Calculated properties

In2Ga2N3Sb (space group No. 38) / DFT (PBEsol) / mean atomic volume 17.2 Å3/atom
ordered Ti2Mo0.5W0.5Al3 (space group No. 12), -0.8% uniaxial strain along [010] / r²SCAN+SOC / mean atomic volume 15.6 Å3/atom
CaTlO6Cl (space group P312) / r²SCAN+D3(BJ)-ATM / mean atomic volume 12.6 Å3/atom
chalcopyrite GaP0.5As0.5 (space group No. 122) / DFT (r2SCAN) / mean atomic volume 21.5 Å3/atom